First-principles data

TaSi3Ge4 [R3m] by PET-OMAD-S (machine-learned potential) -> C44 22.09 GPa, Poisson's ratio (Hill) 0.339, longitudinal acoustic velocity (polycrystalline average) 4.708 km/s, polycrystalline transverse sound velocity 2.325 km/s, elastic Debye temperature θD 278.4 K
Co2 Pt1 Ti1 [P4/mmm] by SevenNet-l3i5 (machine-learned potential) -> C44 86.35 GPa, Poisson's ratio (Hill) 0.343, longitudinal acoustic velocity (polycrystalline average) 5.106 km/s, polycrystalline transverse sound velocity 2.498 km/s, elastic Debye temperature θD 354.6 K
In1 Sc8 [I4/mmm] by PET-OMat-S (machine-learned potential) -> C44 35.30 GPa, Poisson's ratio (Hill) 0.309, longitudinal acoustic velocity (polycrystalline average) 4.882 km/s, polycrystalline transverse sound velocity 2.567 km/s, elastic Debye temperature θD 295.6 K
MgHg5Se4Te2 [P31m] by SevenNet-l3i5 (machine-learned potential) -> C44 9.62 GPa, highest zone-center phonon frequency of the computed cell 234.4 cm-1, Poisson's ratio (Hill) 0.378, longitudinal acoustic velocity (polycrystalline average) 2.733 km/s, polycrystalline transverse sound velocity 1.211 km/s, elastic Debye temperature θD 127.6 K
Ga1 Mo1 Rh6 [P4/mmm] by PET-OMAD-S (machine-learned potential) -> C44 176.8 GPa, Poisson's ratio (Hill) 0.274, longitudinal acoustic velocity (polycrystalline average) 6.003 km/s, polycrystalline transverse sound velocity 3.348 km/s, elastic Debye temperature θD 464.4 K
La2PtNiB2N2 [P-4m2] by SevenNet-0 (machine-learned potential) -> C44 37.88 GPa, Poisson's ratio (Hill) 0.380, longitudinal acoustic velocity (polycrystalline average) 5.032 km/s, polycrystalline transverse sound velocity 2.216 km/s, elastic Debye temperature θD 310.5 K
HfTiNbSn [P4mm] by PET-OMat-S (machine-learned potential) -> C44 65.95 GPa, Poisson's ratio (Hill) 0.324, longitudinal acoustic velocity (polycrystalline average) 4.430 km/s, polycrystalline transverse sound velocity 2.262 km/s, elastic Debye temperature θD 279.2 K
Mo1 N2 Zn1 [P63/mmc] by PET-MAD-S 1.6+D3(BJ) (machine-learned potential) -> C44 80.07 GPa, Poisson's ratio (Hill) 0.295, longitudinal acoustic velocity (polycrystalline average) 7.575 km/s, polycrystalline transverse sound velocity 4.085 km/s, elastic Debye temperature θD 638.4 K
F3 In1 Zn1 [Pm-3m] by DFT (PBEsol) -> C44 27.99 GPa, Poisson's ratio (Hill) 0.348, longitudinal acoustic velocity (polycrystalline average) 4.644 km/s, polycrystalline transverse sound velocity 2.242 km/s, elastic Debye temperature θD 312.5 K
Cr5 Ga2 Zr1 [P-4m2] by MACE-MPA-0 (machine-learned potential) -> C44 86.41 GPa, Poisson's ratio (Hill) 0.277, longitudinal acoustic velocity (polycrystalline average) 6.216 km/s, polycrystalline transverse sound velocity 3.454 km/s, elastic Debye temperature θD 478.7 K
SrCaAg2 [Fm-3m] by hybrid DFT (HSE06) -> C44 13.50 GPa, Poisson's ratio (Hill) 0.301, longitudinal acoustic velocity (polycrystalline average) 3.112 km/s, polycrystalline transverse sound velocity 1.660 km/s, elastic Debye temperature θD 180.1 K
Al4 Fe1 Ge2 La1 [R-3m] by SevenNet-l3i5 (machine-learned potential) -> C44 31.28 GPa, Poisson's ratio (Hill) 0.348, longitudinal acoustic velocity (polycrystalline average) 5.167 km/s, polycrystalline transverse sound velocity 2.495 km/s, elastic Debye temperature θD 307.2 K
Al1 Ga1 N2 [P3m1] by PET-OMAD-S (machine-learned potential) -> C44 90.11 GPa, Poisson's ratio (Hill) 0.265, empirically estimated Vickers hardness 15.95 GPa, longitudinal acoustic velocity (polycrystalline average) 8.352 km/s, polycrystalline transverse sound velocity 4.722 km/s, elastic Debye temperature θD 704.6 K
Rb2SeF4Br2 [I4/mmm] by SevenNet-l3i5 (machine-learned potential) -> C44 2.38 GPa, Poisson's ratio (Hill) 0.398, longitudinal acoustic velocity (polycrystalline average) 2.343 km/s, polycrystalline transverse sound velocity 0.965 km/s, elastic Debye temperature θD 108.2 K
Ca1 Mg5 P4 [P-3m1] by PET-OMAD-S (machine-learned potential) -> C44 36.93 GPa, Poisson's ratio (Hill) 0.261, longitudinal acoustic velocity (polycrystalline average) 6.611 km/s, polycrystalline transverse sound velocity 3.760 km/s, elastic Debye temperature θD 457.1 K
AlAsO4 [I-4] by MACE-MPA-0 (machine-learned potential) -> C44 14.81 GPa, Poisson's ratio (Hill) 0.180, longitudinal acoustic velocity (polycrystalline average) 4.160 km/s, polycrystalline transverse sound velocity 2.598 km/s, elastic Debye temperature θD 327.5 K
Al2 Ni1 Pt1 [Fm-3m] by DFT (r2SCAN) -> C44 107.2 GPa, Poisson's ratio (Hill) 0.375
Cr1 N1 W1 [P4/nmm] by MACE-MPA-0 (machine-learned potential) -> C44 45.04 GPa, Poisson's ratio (Hill) 0.359, longitudinal acoustic velocity (polycrystalline average) 5.133 km/s, polycrystalline transverse sound velocity 2.404 km/s, elastic Debye temperature θD 363.1 K
NiCu2Pt [P4/mmm] by PET-OMAD-S (machine-learned potential) -> C44 93.67 GPa, Poisson's ratio (Hill) 0.345, longitudinal acoustic velocity (polycrystalline average) 4.633 km/s, polycrystalline transverse sound velocity 2.253 km/s, elastic Debye temperature θD 328.7 K
Pt3 Ru2 [R-3m] by PET-OMat-S (machine-learned potential) -> C44 61.47 GPa, Poisson's ratio (Hill) 0.336, longitudinal acoustic velocity (polycrystalline average) 4.651 km/s, polycrystalline transverse sound velocity 2.311 km/s, elastic Debye temperature θD 313.9 K
Co2 Mg1 Sc3 [P4/mmm] by PET-OMat-S (machine-learned potential) -> C44 45.46 GPa, Poisson's ratio (Hill) 0.277, longitudinal acoustic velocity (polycrystalline average) 5.337 km/s, polycrystalline transverse sound velocity 2.963 km/s, elastic Debye temperature θD 373.9 K
Br3 Cl1 Sb4 Se4 [P3m1] by PET-OMat-S+D3(BJ) (machine-learned potential) -> C44 7.66 GPa, highest zone-center phonon frequency of the computed cell 216.5 cm-1, energy relative to the composition-weighted average of SbSeCl and SbSeBr in their P3m1 forms 0.693 meV per atom, Poisson's ratio (Hill) 0.278
B1 C1 K1 [P-6m2] by PET-OMAD-S (machine-learned potential) -> C44 62.12 GPa, Poisson's ratio (Hill) 0.140, longitudinal acoustic velocity (polycrystalline average) 9.142 km/s, polycrystalline transverse sound velocity 5.913 km/s, elastic Debye temperature θD 860.5 K
CaMgGe2Al [I-4m2] by MACE-MPA-0 (machine-learned potential) -> C44 1.31 GPa, Poisson's ratio (Hill) 0.412
Rb2Pt [Fm-3m] by DFT (LDA) -> C44 6.15 GPa, Poisson's ratio (Hill) 0.331, longitudinal acoustic velocity (polycrystalline average) 2.279 km/s, polycrystalline transverse sound velocity 1.146 km/s, elastic Debye temperature θD 115.9 K
Al1 Pd8 [I4/mmm] by GFN1-xTB (tight binding) -> C44 37.49 GPa, Poisson's ratio (Hill) 0.427, longitudinal acoustic velocity (polycrystalline average) 3.982 km/s, polycrystalline transverse sound velocity 1.423 km/s, elastic Debye temperature θD 193.3 K
ZrCuAl2 [P4/mmm] by PET-MAD-S 1.6 (machine-learned potential) -> C44 90.36 GPa, Poisson's ratio (Hill) 0.228, longitudinal acoustic velocity (polycrystalline average) 6.088 km/s, polycrystalline transverse sound velocity 3.616 km/s, elastic Debye temperature θD 472.6 K
K1 Rh1 Se2 [R-3m] by MACE-MPA-0 (machine-learned potential) -> C44 22.87 GPa, Poisson's ratio (Hill) 0.287, longitudinal acoustic velocity (polycrystalline average) 4.060 km/s, polycrystalline transverse sound velocity 2.219 km/s, elastic Debye temperature θD 256.4 K
Cl4 K2 Ni1 [P4/mmm] by PET-OMAD-S (machine-learned potential) -> C44 6.32 GPa, Poisson's ratio (Hill) 0.266, longitudinal acoustic velocity (polycrystalline average) 3.148 km/s, polycrystalline transverse sound velocity 1.778 km/s, elastic Debye temperature θD 194.3 K
Al1 Cu1 Ir2 [P4mm] by PET-MAD-S 1.6 (machine-learned potential) -> C44 165.3 GPa, Poisson's ratio (Hill) 0.312, longitudinal acoustic velocity (polycrystalline average) 4.877 km/s, polycrystalline transverse sound velocity 2.548 km/s, elastic Debye temperature θD 358.5 K
Ag1 Cu1 La1 Sr1 [F-43m] by DFT (PBEsol) -> C44 22.67 GPa, isotropically averaged Drude plasma energy 4.229 eV, bulk resistivity × MFP, directional mean 13.91 10⁻¹⁶ Ω m², Poisson's ratio (Hill) 0.308, longitudinal acoustic velocity (polycrystalline average) 3.430 km/s, polycrystalline transverse sound velocity 1.807 km/s
Al5 N3 P2 [R-3m] by PET-OMAD-S (machine-learned potential) -> C44 116.4 GPa, Poisson's ratio (Hill) 0.295, longitudinal acoustic velocity (polycrystalline average) 8.771 km/s, polycrystalline transverse sound velocity 4.731 km/s, elastic Debye temperature θD 709.0 K